First-principles data

[HSE06 hybrid DFT] Y2LuScO6 (P21/c), (010) surface, 8.2 Å film: surface energy = 1.36 J/m²
[rev-vdW-DF2] ZnCdS2 (Pmn2_1, orthorhombic), (110) slab, 10.2 Å thick (remark: doubtful: it includes the strain energy of another functional's geometry): surface energy = 0.48 J/m²
[PET-OMAD-S (machine-learned potential)] Ta3C2 (R-3c, rhombohedral), (10-11) slab, 9.0 Å thick: surface energy = 3.52 J/m²
[optB86b-vdW] ZnO (Pbca, orthorhombic), (100) slab, 8.2 Å thick (remark: doubtful: it includes the strain energy of another functional's geometry): surface energy = 0.80 J/m²
[DFT (PBEsol)] CsCdAs (P4/nmm), (100) surface, 11.5 Å film: surface energy = 0.39 J/m²
[HSE06 hybrid DFT] MnCo2Ga3 (P4/mmm), (110) surface, 7.8 Å film (remark: doubtful: it includes the strain energy of another functional's geometry): surface energy = 0.84 J/m²
[AM05] Fe2Co2Ni (R3m), (11-20) surface, 3.7 Å film (remark: doubtful: it includes the strain energy of another functional's geometry): surface energy = 3.11 J/m²
[DFT (PBEsol)] Bi3SbTe6 (P2_1/m, monoclinic), (010) slab, 4.3 Å thick: surface energy = 0.26 J/m²
[r2SCAN meta-GGA] Nb10C7 (C2/m, monoclinic), (110) slab, 9.7 Å thick (remark: doubtful: it includes the strain energy of another functional's geometry): surface energy = 3.62 J/m²
[DFT-LDA] PtY3Mg3Si2 (P-62m, hexagonal), (10-10) slab, 6.2 Å thick (remark: doubtful: it includes the strain energy of another functional's geometry): surface energy = 1.56 J/m²
[HISS] Mg2CdTe3 (Cc), (010) surface, 13.7 Å film (remark: doubtful: it includes the strain energy of another functional's geometry): surface energy = 0.33 J/m²
[HISS] MgSO4 (I4_1/amd, tetragonal), (110) slab, 4.7 Å thick (remark: doubtful: it includes the strain energy of another functional's geometry): surface energy = 0.43 J/m²
[HSE06 hybrid DFT] Pd2MgCa2 (Immm, orthorhombic), (100) slab, 8.6 Å thick (remark: doubtful: it includes the strain energy of another functional's geometry): surface energy = 0.88 J/m²
[PET-MAD-S 1.6 (machine-learned potential)] Au2Rb2SeTe (Amm2, orthorhombic), (010) slab, 14.0 Å thick (remark: doubtful: the cells may differ in a second way, such as a distortion that only some of them made, so their differences needn't come from the stated change): surface energy = 0.17 J/m²
[rigid-ion Morse (force field)] TiZrO4 (I4_1md, tetragonal), (110) slab, 4.7 Å thick: surface energy = 2.06 J/m²
[DFT (PBEsol)] BaNiO3 (P63mc), (11-20) surface, 11.2 Å film: surface energy = 0.88 J/m²